First-principles data

DFT-PBE run on Na2PdC2 (space group P-3m1), (0001)-plane biaxial strain: -2% finished: average electron effective mass = 0.23 mₑ
PET-OMAD-S (machine-learned potential) run on Mg6GaSb (space group Pmm2) (remark: without LO-TO splitting) finished: highest optical phonon frequency at Γ = 244 cm-1